First-principles data

## bare α-Al2O3(0001), surface O atom (bonded to 3 Al, and to Ti of the adsorbate; 0.1 Å below the adsorbate-free surface's top heavy atom; one of 3 alike) beside intact adsorbed TiF4, coverage 0.73 per nm²
r²SCAN+rVV10 results
remark: partly dissociated, with a bond stretched by over 18%
O-Al bond length (min): 1.82 Å
O-Al bond length (max): 2.02 Å
O–Ti(ads) bond length: 2.05 Å